{"formula": "amorphous Si₃N₄ film surface with NH₂ and NH site densities of 4.3 and 4.3 nm⁻², respectively", "case": "reaction N-H* + MoO2(acac)2 → N-MoO2(acac)* + Hacac (MoO2(acac)2 = bis(acetylacetonato)dioxomolybdenum) at a full inhibitor layer of acetic acid (bound by AcOH + NH2* → C2H3O2* + NH3; 4.3 per nm²), 1.16 nm² cell, gas at 10 Pa", "xc": "transition-state theory on ωB97M-V//r²SCAN+rVV10", "remark": "not checked against measurements; an unconfirmed saddle; its edge-sharing tetrahedra may be unusually reactive; one patch of a glass that a learned potential made; the slab has a lower form; with estimated vibrations", "Ea(from adsorbed state, 250 °C) in the Arrhenius rate law [eV]": 1.92, "log10(k/s⁻¹) from the adsorbed state at 250 °C": -8.1, "log kb (base 10, backward reaction, s⁻¹) at 250 °C": 2.5, "log10 of the probability of reaction per gas-surface collision at 250 °C": -17.1}
{"formula": "bare ruthenium(0001)", "case": "reaction Ru(tmm)(CO)3 → Ru(tmm)(CO)2* + CO* (Ru(tmm)(CO)3 = tricarbonyl(trimethylenemethane)ruthenium) at a full inhibitor layer of hexanethiol (bound by HexSH → C6H13S* + ½ H2; 5.7 per nm²), less one molecule per cell,, 1.57 nm² cell, gas at 10 Pa", "xc": "transition-state theory on optB88-vdW//r²SCAN+rVV10", "remark": "not checked against measurements; from a constrained structure, not a true saddle; the inhibitors move aside, over an unknown barrier; the top may be a constrained point on the way into the layer; with estimated vibrations", "Ea(from adsorbed state, 250 °C) in the Arrhenius rate law [eV]": 1.34, "log10(k/s⁻¹) from the adsorbed state at 250 °C": 0.0, "log kb (base 10, backward reaction, s⁻¹) at 250 °C": -0.1, "log10 of the probability of reaction per gas-surface collision at 250 °C": -11.3}
{"formula": "a-SiO₂ with a surface OH coverage of 4.1 per nm²", "case": "reaction [C2H2N3]* + MoO2Cl2 → Cl* + [C2H2N3]MoO2Cl at a full inhibitor layer of 1,2,4-triazole (bound by triazole + OH* → C2H2N3* + H2O; 3.4 per nm²), 1.45 nm² cell, gas at 10 Pa", "xc": "transition-state theory on HSE06-D3(BJ)//r²SCAN+rVV10", "remark": "not checked against measurements; from a constrained structure, not a true saddle; one patch of a glass that a learned potential made; the slab has a lower form; with estimated vibrations", "Ea(from adsorbed state, 400 °C) in the Arrhenius rate law [eV]": 1.80, "log10(k/s⁻¹) from the adsorbed state at 400 °C": -0.3, "log kb (base 10, backward reaction, s⁻¹) at 400 °C": 5.4, "log10 of the probability of reaction per gas-surface collision at 400 °C": -10.1}
{"formula": "a-Al₂O₃ with a surface OH coverage of 7.2 per nm²", "case": "reaction O-H* + Ru(PhEt)(Et-chd) → O-Ru(PhEt)(Et-chd·H)* (Ru(PhEt)(Et-chd) = (1-ethyl-1,4-cyclohexadiene)(ethylbenzene)ruthenium), 1.11 nm² cell, gas at 10 Pa", "xc": "transition-state theory on HSE06-D3(BJ)//r²SCAN+rVV10", "remark": "r2SCAN+rVV10 missed its lab check on sticking probabilities; a lower path may exist; crowded by its periodic images; one patch of a glass that a learned potential made; the slab has a lower form", "Ea(from adsorbed state, 250 °C) in the Arrhenius rate law [eV]": 1.69, "log10(k/s⁻¹) from the adsorbed state at 250 °C": -4.0, "log kb (base 10, backward reaction, s⁻¹) at 250 °C": 8.7, "log₁₀ of the forward reaction rate per surface site (s⁻¹) at 250 °C, back reaction ignored": -6.5}
{"formula": "bare tungsten(110)", "case": "reaction Hf(OtBu)4 → C16H35HfO4* + H* (by C-H scission; Hf(OtBu)4 = tetrakis(tert-butoxo)hafnium) at a full inhibitor layer of trimethoxy(propyl)silane (bound by Si(nPr)(OMe)3 → SiC5H13O2* + CH2O* + ½ H2; 2.0 per nm²), 1.48 nm² cell, gas at 10 Pa", "xc": "transition-state theory on r²SCAN+rVV10", "remark": "not checked against measurements; an unconfirmed saddle; the inhibitors move aside, over an unknown barrier; with estimated vibrations", "Ea(from adsorbed state, 250 °C) in the Arrhenius rate law [eV]": 1.76, "log10(A / s⁻¹) for the reaction from the adsorbed state at 250 °C": 9.7, "log10(k/s⁻¹) from the adsorbed state at 250 °C": -7.2, "log kb (base 10, backward reaction, s⁻¹) at 250 °C": 5.6, "log10 of the probability of reaction per gas-surface collision at 250 °C": -18.9}
{"formula": "clean (100)-oriented TiN surface", "case": "reaction Zr(NMe2)4 → C8H23N4Zr* + H* (by C-H scission, on the surface's metal atoms; Zr(NMe2)4 = tetrakis(dimethylamido)zirconium), 1.16 nm² cell, gas at 10 Pa", "xc": "transition-state theory on rev-vdW-DF2//r²SCAN+rVV10", "remark": "this method missed its lab check on sticking probabilities; crowded by its periodic images", "Ea(from adsorbed state, 250 °C) in the Arrhenius rate law [eV]": 0.80, "log10(k/s⁻¹) from the adsorbed state at 250 °C": 4.7, "log kb (base 10, backward reaction, s⁻¹) at 250 °C": 6.5, "log10 of the probability of reaction per gas-surface collision at 250 °C": 0.0}